DFT results

crystal	space group	system	theory	remark	E_surf [J/m2]
ScTc	No. 51	(100) slab	r²SCAN	perhaps lowered by a distortion	1.0
Ni2Ru	No. 71	(001) slab	r²SCAN	-	2.3